- Ti$_{4}$WIn$_{3}$ [P4/mmm], W$_{In}$[0] (13-fold site), 32-atom cell, μ$_{i}$ = μ$_{i}$(pure element): r2SCAN+SOC formation energy 0.4 eV
- KH$_{3}$Cu$_{2}$S$_{2}$O$_{10}$ [C2/m], Va$_{O}$[0] (site 3 of 4), supercell size: 36 atoms: hybrid DFT (HSE06) calculated gap between filled and empty levels 2.829 eV, net spin moment of the cell 4 μB, largest spin moment on one atom 0.775 μB
- Ni$_{2}$GaS$_{3}$ [Cc], Ga$_{Ni}$[0] (site 2 of 2), 36-atom cell, μ$_{i}$ = μ$_{i}$(pure element): MACE-MPA-0 (machine-learned potential) formation energy -0.5 eV
- Ga$_{7}$AlAs$_{8}$ [R3], In$_{Ga}$ (site 3 of 3), 1 out of 14: hybrid DFT (HSE06) calculated gap between filled and empty levels 0.159 eV